Computed values

rev-vdW-DF2 run on surface reaction SiH3Cl_ad → SiH2Cl_ad + H_ad on Si-terminated WSi2(112) (tetragonal phase) in the presence of 12.9 coadsorbed O per nm², 1.24 nm² cell (remark: not checked against measurements; the surface itself rearranges; it may split as it lands; may include a further rebuilding of the surface) finished: reaction energy at infinite separation of the adsorbed species = -0.15 eV
rev-vdW-DF2 on r²SCAN+rVV10 geometries run on amorphous SrTiO3 network, reaction Ti-O + HF → Ti-F + H-O of one molecule with one Ti-O bond, at one 1.8 Å bond picked as typical, with the attacked Ti bonded to 4 O, and the leaving O to 1 Ti and 3 Sr at angles of 109°, 114° and 124° to the bond (remark: the same calculation in r2SCAN+rVV10 missed its lab check on reaction energies; a learned potential made the glass; other bonds change too; the search is unsure in glasses with a metal; the molecule falls apart with no barrier; the attacked bond doesn't fully break) finished: reaction energy relative to the gas-phase molecule and the pristine glass (negative = exothermic) = -0.64 eV